Task: estimate the r2SCAN meta-GGA result for triclinic BaPbHf2(BO3)4 in P-1.
Answer: lattice thermal conductivity in r2SCAN at 300 K in the best direction 1.78 W/(m K)

Q: What does r2SCAN meta-GGA give for orthorhombic PbAl2O4 in Ama2 (temperature: 300)?
A: The lattice thermal conductivity in r2SCAN at 300 K in the best direction is 2.86 W/(m K), the mean lattice thermal conductivity with one isotope of each element at 300 K by the Boltzmann equation in r2SCAN is 2.26 W/(m K), the share of the heat-carrying phonons' scattering that is by four-phonon collisions at 300 K by the Boltzmann equation in r2SCAN is 21.8 %, the free path beyond which half of the heat is carried at 300 K by the Boltzmann equation in r2SCAN is 2.5 nm, the lattice thermal conductivity along a at 300 K by the Boltzmann equation in r2SCAN is 1.99 W/(m K) and the lattice thermal conductivity along b at 300 K by the Boltzmann equation in r2SCAN is 2.86 W/(m K).

Task: estimate the r2SCAN meta-GGA result for monoclinic Y2Mo3O12 in C2/c (temperature: 300).
Answer: lattice thermal conductivity in r2SCAN at 300 K in the best direction 1.41 W/(m K), mean lattice thermal conductivity with one isotope of each element at 300 K by the Boltzmann equation in r2SCAN 1.31 W/(m K), share of the heat-carrying phonons' scattering that is by four-phonon collisions at 300 K by the Boltzmann equation in r2SCAN 15.2 %, free path beyond which half of the heat is carried at 300 K by the Boltzmann equation in r2SCAN 3.3 nm, lattice thermal conductivity along a at 300 K by the Boltzmann equation in r2SCAN 1.40 W/(m K) and lattice thermal conductivity along b at 300 K by the Boltzmann equation in r2SCAN 1.30 W/(m K)

Task: estimate the r2SCAN meta-GGA result for tetragonal Sc2WO6 in P4_2/mnm.
Answer: lattice thermal conductivity in r2SCAN at 300 K in the best direction 10.43 W/(m K)